compound, space group, functional, remark, result
Ti6ZnSb2, P-62m, HSE06, -, average DOS within approximately ±0.2 eV of the Fermi level 0.534 states/eV per atom
Sr₃In₂O₅Se, "P4/mmm, #123", HSE12s, -, calculated smallest valence-to-conduction band gap at the same k-point 2.085 eV; isotropic shear modulus μ (Hill approximation) 31.35 GPa; Hill-averaged Young's modulus 84.37 GPa; C11 166.5 GPa; C12 121.4 GPa; C13 49.43 GPa
Au₂Cu₂SnSb, "I4mm, #107", PBEsol, -, average volume per atom 18.0 A^3/atom
Cd₃PBrI₂, "Pm, #6", PBEsol, without LO-TO splitting, highest-frequency Γ mode without LO–TO splitting 348 cm⁻¹